First-principles data

At the HSE06 level, the (103) surface plane of BiSbS3 (space group No. 62) (S (out of BiSbS) termination above Sb, BiS, S and S, from the bulk band edges) shows an electron affinity of 3.94 eV.
At the HSE06 level, v_O–v_O in rutile SnO2 (space group No. 136) (remark: at or just beyond a band edge in HSE06) shows a transition level above valence band (+2/+1) of 2.92 eV and a transition level below conduction band (+2/+1) of -0.08 eV.
At the r2SCAN level, Al as a dilute alloying solute in Sc6In2O (space group No. 225) (remark: it replaces In) shows a heat of solution at saturation of 0.13 eV and a change of volume of -4.0 Å³ per solute atom.
At the HSE06 level, Mg on Lu's site in Lu2Ge2O7 (space group P-1) (site 2i at 0.23 0.45 0.24) (remark: further charges may be stable) shows a transition level above valence band (+1/0) of 0.36 eV, a transition level below conduction band (+1/0) of 4.95 eV, a transition level above valence band (0/-1) of 0.88 eV and a transition level below conduction band (0/-1) of 4.42 eV.
At the r2SCAN with HSE06 band edges level, Va_Zn in Zn4V2O9 (space group No. 4) (2a (0.26, 0.38, 0.74), allowed μ_i giving the lowest defect ΔH_f) (remark: further charges may be stable) shows a formation energy with Fermi level in mid gap of 2.18 eV.
According to HSE06, K_Sn–K_Sn in romarchite (SnO) has a binding energy (positive if they attract) (Fermi level at the valence band's top) of -0.21 eV, a binding energy (positive if they attract) (Fermi level at mid-gap) of -0.21 eV, a binding energy (positive if they attract) (Fermi level at the conduction band's bottom) of -0.21 eV and a binding energy (positive if they attract) (between neutral defects) of -0.21 eV.
At the r2SCAN level, Mg on Ti's site next to N on O's site in anatase TiO2 (space group I41/amd) (remark: Mg_Ti–N_O(+5) has rearranged away from the named sites; Mg_Ti–N_O(+5) may not be converged) shows a transition level above valence band (+5/+2) of 1.41 eV.
According to HSE06, Li interstitial migration in bixbyite In2O3 (charge state +1) (remark: this method missed its lab check) has a migration barrier (in all three dimensions) of 0.48 eV.
According to r2SCAN on a learned potential's paths, v_Mg migration in MgIrGa2 (space group No. 14) (path: the easiest that leads in all three directions) has a migration barrier in all three directions of 2.58 eV.
According to HSE06, v_In in InGa2N3 (space group No. 36) (remark: further charges may be stable) has a transition level above valence band (+3/+1) of 0.78 eV, a transition level below conduction band (+3/+1) of 1.38 eV, a transition level above valence band (+1/0) of 0.81 eV, a transition level below conduction band (+1/0) of 1.35 eV, a transition level above valence band (0/-1) of 1.25 eV and a transition level below conduction band (0/-1) of 0.92 eV.
At the r2SCAN with HSE06 band edges level, Ba_C in 4H-SiC (Wyck. 2b, frac. coords. 1/3 2/3 0.44) (remark: further charges may be stable) shows a transition level above valence band (+4/+3) of 0.60 eV, a transition level below conduction band (+4/+3) of 2.54 eV, a transition level above valence band (+3/+2) of 1.06 eV, a transition level below conduction band (+3/+2) of 2.08 eV, a transition level above valence band (+2/+1) of 1.95 eV and a transition level below conduction band (+2/+1) of 1.20 eV.
At the DD-RSH-CAM level, P_S in Y3ONS2 (space group No. 12) (lattice site 4i, frac. coords [0.36, 0, 0.53]) shows a transition level above valence band (+3/+2) of 1.01 eV, a transition level below conduction band (+3/+2) of 2.79 eV, a transition level above valence band (0/-1) of 1.60 eV and a transition level below conduction band (0/-1) of 2.21 eV.
According to r2SCAN, the (110) surface plane of Ca4BiPO (space group No. 107) (half a plane of Ca termination above Ca2BiPO) has a tensile surface stress averaged over directions of 0.5 N/m.
According to r2SCAN, the (001) surface of SrRhSi2 (space group P21/m) (ending in Si over Sr) has a tensile surface stress averaged over directions of -0.4 N/m.
At the r2SCAN+U level, the (112) surface plane of BaYFe2O5 (space group No. 123) (Fe termination above 2 O) shows a calculated gap at face of 0.84 eV.
According to HSE06, Si_Hf–La_Hf in monoclinic HfO2 (space group No. 14) (remark: the host may rearrange around La_Hf–Si_Hf(+2)) has a metastable transition level above valence band (+2/+1) of 0.35 eV and a metastable transition level below conduction band (+2/+1) of 5.34 eV.